Simulation summary

DFT (r2SCAN) run on Fe5V3 (Cmmm, No. 65) finished: permittivity at 633 nm (ε1) = 6.4, permittivity at 633 nm (ε2) = 21
r2SCAN+U run on NiYSrO4 (I4mm, No. 107) finished: permittivity at 633 nm (ε1) = 3.0, permittivity at 633 nm (ε2) = 2.0
DFT (r2SCAN) run on RuSb (Pnma, No. 62) finished: permittivity at 633 nm (ε1) = 11, permittivity at 633 nm (ε2) = 18
DFT (r2SCAN) run on InPdZrSc (P4mm, No. 99) finished: permittivity at 633 nm (ε1) = 0.56, permittivity at 633 nm (ε2) = 19
DFT (r2SCAN) run on AlVTi2C (P4/mmm, No. 123) finished: permittivity at 633 nm (ε1) = 10, permittivity at 633 nm (ε2) = 21
DFT (r2SCAN) run on SnCuNiY (F-43m, No. 216) finished: permittivity at 633 nm (ε1) = -5.3, permittivity at 633 nm (ε2) = 22
DFT (r2SCAN) run on AlGa5 (P21/m, No. 11) finished: permittivity at 633 nm (ε1) = -31, permittivity at 633 nm (ε2) = 49
DFT (r2SCAN) run on AuSc6As2Se3 (C2/m, No. 12) finished: permittivity at 633 nm (ε1) = 1.9, permittivity at 633 nm (ε2) = 6.8
DFT (r2SCAN) run on Ga4AgNi3La2 (P-4m2, No. 115) finished: permittivity at 633 nm (ε1) = -7.3, permittivity at 633 nm (ε2) = 15
DFT (r2SCAN) run on AlMgSr (Imma, No. 74) finished: permittivity at 633 nm (ε1) = -8.9, permittivity at 633 nm (ε2) = 15
r2SCAN+rVV10 run on RhBi3 (Pnma) finished: permittivity at 633 nm (ε1) = 2.2, permittivity at 633 nm (ε2) = 26
r2SCAN+rVV10 run on Ag3TeSe (R-3m) finished: permittivity at 633 nm (ε1) = 6.1, permittivity at 633 nm (ε2) = 3.4
DFT (r2SCAN) run on Pd6Al2B (Fm-3m) finished: permittivity at 633 nm (ε1) = -13, permittivity at 633 nm (ε2) = 23
DFT (r2SCAN) run on Nb2Co3Rh3 (Pmmm) finished: permittivity at 633 nm (ε1) = 14, permittivity at 633 nm (ε2) = 50
DFT (r2SCAN) run on SnZrRu2 (P4/mmm, No. 123) finished: permittivity at 633 nm (ε1) = 17, permittivity at 633 nm (ε2) = 19
DFT (r2SCAN) run on Sc3Zn2Si3 (Cmcm) finished: permittivity at 633 nm (ε1) = 6.7, permittivity at 633 nm (ε2) = 18